First-principles data

Crystal; Case; Theory; Remark; C_Q(¹⁷O) [MHz]
amorphous oxide of Ga and Zn in the atomic ratio 1:1; "O atom (bonded to 1 Ga and 2 Zn; 2.69 Å from the defect) at an O vacancy (charge +2; the missing O was bonded to 2 Ga and 1 Zn; nearest metals Ga at 1.6 Å, Ga at 2.0 Å, Zn at 2.0 Å, Zn at 3.0 Å and Zn at 3.4 Å)"; HSE06 on r2SCAN geometries; "such values missed their lab check; a learned potential made the glass; includes a lasting rearrangement of the glass"; 5.27
amorphous In-Ga-Zn-O (In:Ga:Zn = 3:2:1); "O atom (bonded to 3 In and 1 Ga; 3.45 Å from the defect) at an O vacancy (charge +2; the missing O was bonded to 1 In, 2 Ga and 1 Zn; nearest metals Zn at 2.4 Å, Ga at 2.5 Å, In at 2.8 Å, Ga at 2.9 Å and Ga at 3.5 Å)"; HSE06 on r2SCAN geometries; "such values missed their lab check; a learned potential made the glass"; -3.93